Calculated properties

orthorhombic Al5Sb3Se3 (space group Pmm2, #25) by HSE06 → theoretical least direct gap 1.39 eV, theoretical band gap with spin-orbit coupling 1.34 eV, theoretical least direct gap with spin-orbit coupling 1.34 eV
Ca6Sb2AsP (space group P21/c) by HSE06 → theoretical least direct gap 1.69 eV, theoretical band gap with spin-orbit coupling 1.61 eV, theoretical least direct gap with spin-orbit coupling 1.61 eV
cubic Rh4Cu3LaO12 (space group Im-3, #204) by HSE06 → theoretical least direct gap 1.29 eV, theoretical band gap with spin-orbit coupling 1.21 eV, theoretical least direct gap with spin-orbit coupling 1.21 eV
monoclinic Fe2CdRb3F9 (space group C2, #5) by r²SCAN+U → theoretical least direct gap 2.51 eV
C12H10CuIN4 (space group P-1) by r²SCAN+rVV10 → theoretical least direct gap 2.15 eV, theoretical band gap with spin-orbit coupling 2.12 eV
scheelite-type cesium pertechnetate by r2SCAN → theoretical least direct gap 4.06 eV
tetragonal GaMg2AgS4 (space group I-42m, #121) by GW (G0W0 from r²SCAN) → theoretical least direct gap 3.81 eV, quasiparticle weight at valence top 0.77, quasiparticle weight at conduction bottom 0.81, theoretical band gap with spin-orbit coupling 3.70 eV, theoretical least direct gap with spin-orbit coupling 3.80 eV
monoclinic MnPbF4 (space group C2/c, #15) by HSE06 → theoretical least direct gap 4.44 eV, theoretical band gap with spin-orbit coupling 4.04 eV